Computed values

CrRu₂Ga (No. 225) (in the CrMn₂Ga lattice) was studied in r2SCAN-L, where its calculated band gap equals 0.00 eV.

Within r2SCAN-L, CaAgAl₆ (No. 123) is found to have a calculated band gap of 0.00 eV.

Within DFT-HSE06, ordered In₀.₂₅Ga₀.₇₅P₀.₇₅Sb₀.₂₅ (No. 156) is found to have a calculated band gap of 0.33 eV.

ScYPt2 (Amm2) was studied in WC, where its calculated band gap equals 0.00 eV.

Within AM05, SrNb₂Ir₂ (No. 139) is found to have a calculated band gap of 0.00 eV.

CaWO₄ (No. 13) was studied in revTPSS, where its calculated band gap equals 3.55 eV.

Nb₂Se₅ (No. 15) was studied in DFT-PBEsol, where its calculated band gap equals 0.00 eV.

Within DD-RSH-CAM, GdOF (P4/nmm) is found to have a calculated band gap of 4.99 eV.

Within HISS, BaMnSn (No. 129) is found to have a calculated band gap of 0.00 eV.

Within DFT-HSE06, NaLiCuPS₄ (No. 82) is found to have a calculated band gap of 3.29 eV.

Al₄N₃Sb (No. 6) was studied in GAM (remark: doubtful: it relaxed to a cell whose proportions differ from the given one's by over 8%), where its calculated band gap equals 0.00 eV.

Within MS-PBEl, ScPtSn (No. 216) is found to have a calculated band gap of 0.00 eV.